DFT results

| Crystal | Symmetry | System | Theory | Remark | Result |
|---|---|---|---|---|---|
| MgAg2Cu | I4/mmm | (100) surface, 10.0 Å film | TM | - | density of states N(E) averaged over approximately EF ± 0.2 eV 0.356 states/eV per atom |
| tetragonal CoCu2Al2 | I4mm | (110) surface plane, thickness t = 8.4 Å | HISS | - | density of states N(E) averaged over approximately EF ± 0.2 eV 0.237 states/eV per atom; spin polarization near EF 13.08 %; highest spin magnetic moment among all atomic sites 1.901 μ_B |
| monoclinic Ta5Ru | C2/m | - | DFT-LDA | - | density of states N(E) averaged over approximately EF ± 0.2 eV 0.694 states/eV per atom |
| Cs2HgF6 | Fm-3m | (110) surface, 6.4 Å film | DFT (PBEsol) | doubtful: the cells may be in different spin or electronic states, so their differences needn't come from the stated change | density of states N(E) averaged over approximately EF ± 0.2 eV 1.120 states/eV per atom |
| monoclinic Fe9Ge | C2/m | (010) surface plane, thickness t = 6.0 Å | HSE06 hybrid DFT | - | density of states N(E) averaged over approximately EF ± 0.2 eV 0.307 states/eV per atom; spin polarization near EF -9.64 %; highest spin magnetic moment among all atomic sites 3.235 μ_B |
| Sr6MgAg | I4/mmm | (100) surface, 8.6 Å film | r2SCAN meta-GGA | - | density of states N(E) averaged over approximately EF ± 0.2 eV 1.191 states/eV per atom |
| orthorhombic Zr3GaN | Cmcm | (110) surface plane, thickness t = 6.4 Å | DFT-LDA | - | density of states N(E) averaged over approximately EF ± 0.2 eV 1.051 states/eV per atom |
| tetragonal Mg5Pt3 | I4/mcm | (101) surface plane, thickness t = 9.4 Å | N12 | doubtful | density of states N(E) averaged over approximately EF ± 0.2 eV 0.428 states/eV per atom |
| rhombohedral Cu6Zn | R-3 | (11-20) surface plane, thickness t = 10.1 Å | HSE06 hybrid DFT | - | density of states N(E) averaged over approximately EF ± 0.2 eV 0.232 states/eV per atom |
| hexagonal Ca2LaGa6 | P6/mmm | (10-10) surface plane, thickness t = 12.7 Å | WC | - | density of states N(E) averaged over approximately EF ± 0.2 eV 0.798 states/eV per atom |
| Hf5In3 | - | (110)-oriented film, thickness ≈ 11 Å, indexed as {100} in the underlying cubic cell | v2-sregTM | - | density of states N(E) averaged over approximately EF ± 0.2 eV 1.002 states/eV per atom |
| orthorhombic Cr2NiB2 | Immm | (010) surface plane, thickness t = 10.8 Å | TM | - | density of states N(E) averaged over approximately EF ± 0.2 eV 0.661 states/eV per atom |
| Ru2Co5 | - | (0001)-oriented film, ~14 Å thick ({111} of the parent cubic lattice), outermost Ru replaced by Cu | MS1 | - | density of states N(E) averaged over approximately EF ± 0.2 eV 0.686 states/eV per atom; spin polarization near EF -53.72 %; highest spin magnetic moment among all atomic sites 1.791 μ_B |
| trigonal Nb2CSSe | P3m1 | - | DFT-LDA | - | density of states N(E) averaged over approximately EF ± 0.2 eV 0.238 states/eV per atom |
| tetragonal BaIrGe | P4/nmm | (100) surface plane, thickness t = 6.3 Å | DFT (PBEsol) | - | density of states N(E) averaged over approximately EF ± 0.2 eV 0.462 states/eV per atom |
| YPd2Au8 | - | (100)-oriented film, ~7 Å thick, indexed on the ordered crystal's axes | MVS | doubtful | density of states N(E) averaged over approximately EF ± 0.2 eV 0.386 states/eV per atom |
| tetragonal Ca2Ag | I4/mmm | (100) surface plane, thickness t = 3.7 Å | r2SCAN meta-GGA | doubtful | density of states N(E) averaged over approximately EF ± 0.2 eV 0.610 states/eV per atom |
| orthorhombic W4Mo4Cr | Fmmm | (100) surface plane, thickness t = 8.8 Å | HSE12s | doubtful | density of states N(E) averaged over approximately EF ± 0.2 eV 0.690 states/eV per atom |
| orthorhombic V3Mo | Cmcm | (110) surface plane, thickness t = 14.6 Å | OFR2 | - | density of states N(E) averaged over approximately EF ± 0.2 eV 1.313 states/eV per atom |
| tetragonal RhAl8 | I4/mmm | - | DFT (PBEsol) | - | density of states N(E) averaged over approximately EF ± 0.2 eV 0.478 states/eV per atom |
| Ag2HgGeS2Te2 | Fmm2 | - | DFT (PBEsol) | - | density of states N(E) averaged over approximately EF ± 0.2 eV 0.099 states/eV per atom |
| orthorhombic ordered Ta0.5Nb0.5W3 | Imm2 | (100) surface plane, thickness t = 7.9 Å | HSE12s | - | density of states N(E) averaged over approximately EF ± 0.2 eV 0.770 states/eV per atom |
| monoclinic ScAg8Zn2 | C2/m | (110) surface plane, thickness t = 11.9 Å | HSEsol | - | density of states N(E) averaged over approximately EF ± 0.2 eV 0.332 states/eV per atom |
| tetragonal BaAu2SnSb | I-4m2 | (100) surface plane, thickness t = 7.1 Å | r2SCAN meta-GGA | - | density of states N(E) averaged over approximately EF ± 0.2 eV 0.502 states/eV per atom |